P-3m1 La2O2S(0001) on F-43m GaAs(111)A, fit 2 was studied in r2SCAN+rVV10 with HSE06 band edges, where its E_v(La2O2S) - E_v(GaAs) equals -2.62 eV and its E_c(La2O2S) - E_c(GaAs) equals 0.162 eV. Within r2SCAN, IrSi on InGaAs2(110) is found to have an interfacial energy γ of 1.23 J m-2. Within r2SCAN+rVV10, the Zr(0001)/hexagonal CdS(0001)A interface (remark: this method failed a lab check: work of separation) is found to have an ideal work of separation of 2.75 J m-2. Sn3Ge (space group P-4m2) was studied in r2SCAN+rVV10, where its work of adhesion to the MgO(001) surface from r2SCAN with the rVV10 van der Waals correction equals 0.33 J m-2 and its r2SCAN+rVV10 wetting ratio with MgO(001) equals 0.20. Within HSE06 + SOC, Si0.09375Ge0.90625/Si0.34375Ge0.65625 on Si(001) is found to have an E_c(Si0.34375Ge0.65625) - E_c(Si0.09375Ge0.90625) of -0.105 eV, an E_v(Si0.09375Ge0.90625) - E_v(Si0.34375Ge0.65625) of 0.261 eV, a calculated E_g(Si0.09375Ge0.90625) of 0.513 eV and a calculated E_g(Si0.34375Ge0.65625) of 0.668 eV. Within r2SCAN+rVV10, the Ca(111)/LaYO3(100) interface, coincidence cell 2 is found to have a shortest interfacial contact distance of 2.21 angstrom and an interfacial dipole energy of 1.39 eV. a Hf(0001)/SnO(001) Schottky contact was studied in r2SCAN+rVV10 with HSE06 band edges (remark: this method failed a lab check: a barrier's change between two metals on one substrate), where its n-type Schottky barrier equals -0.274 eV and its p-type Schottky barrier equals 0.516 eV. double-layer SnBi2Te4 was studied in r2SCAN+rVV10 (remark: this method failed a lab check: work of separation), where its W_sep equals 0.309 J m-2.